Simulation summary

| formula | symmetry | case | theory | density of states within about 0.2 eV of the Fermi level [states/eV per atom] | mean Fermi velocity [10⁵ m/s] |
|---|---|---|---|---|---|
| WMoSiN | Pmm2 | +3% [010] uniaxial strain | DFT-LDA | 0.404 | 3.870 |